Calculated properties

Sr2AgPdAu8 (space group P-6m2) by GGA-PBEsol -> volume per atom 20 Å³ per atom
Zr5Ge3 (space group P63/mcm), Zr-site Sn (8-fold site), 1 in 20 by r²SCAN -> a-axis lattice constant 8.098 Å, lattice parameter c 5.627 Å, average distance from the impurity site to the 8 nearest atoms 2.922 Å, volume change per atom 0.574 %
MgGa2Te4 (space group I-4) by r²SCAN -> calculated largest gap near EF 1.850 eV, calculated energy of the lowest unoccupied state relative to the highest occupied state 1.850 eV
PbGaBO4 (space group Pnma), neutral Ga vacancy, 28-atom cell by r²SCAN -> M_tot per cell 3.001 Bohr magnetons, largest single-site spin moment (m_max) 0.565 Bohr magnetons
Cr2CoGe (space group F-43m) by GGA-PBEsol (remark: doubtful) -> DOS within ~0.4 eV of EF 0.959 states/eV per atom, spin polarization P close to the Fermi level 67.30 %, largest single-site spin moment (m_max) 1.613 Bohr magnetons
WIr3 (space group Pm-3m), neutral O interstitial, 32-atom cell by r²SCAN -> DOS within ~0.4 eV of EF 0.662 states/eV per atom
Ti2Sn (space group P63/mmc), Y substituting for Sn, 1 in 12 by r2SCAN+SOC (remark: doubtful: the average over energy may be far from the value at the Fermi level itself, and can even change the other way) -> DOS within ~0.4 eV of EF 0.869 states/eV per atom
SrMgAgZn (space group R3m), neutral antisite Mg on the Ag sublattice, 32-atom cell, from the pure elements by SG4 (remark: doubtful: it includes the strain energy of another functional's geometry) -> formation energy 0.6 eV
In2PSb (space group Pm) by HISS -> calculated largest gap near EF 0.585 eV, calculated energy of the lowest unoccupied state relative to the highest occupied state 0.585 eV
Sc2In3 (space group P4/m), (1 0 0) slab, 3.5 Å film by r2SCAN+D3(BJ) -> E_vac − EF 3.8 eV
In2TiO3 (space group Pnma) by vdW-DF-cx (remark: doubtful: it includes the strain energy of another functional's geometry) -> E_f -2.1 eV atom⁻¹
ZrTi6Sn2Si2 (space group R3m) by r²SCAN -> E_f -0.5 eV atom⁻¹
MnFe5Al6 (space group Cmmm) by GGA-PBEsol -> polycrystalline longitudinal sound velocity 7.315 km/s, vt (polycrystal) 4.103 km/s, Debye temperature ΘD from the average sound velocity 599.0 K
TiAu4 (space group I4/m), (101) surface, 13.5 Å film by HSE -> DOS within ~0.2 eV of EF 0.356 states/eV per atom
Ca2AgGaN (space group P21/m), (0 1 0) slab, 5.4 Å film by r²SCAN -> E_vac − EF 2.9 eV
IrRh (space group Pmmn), (1 1 0) slab, 6.6 Å film by DFT-LDA -> E_vac − EF 5.4 eV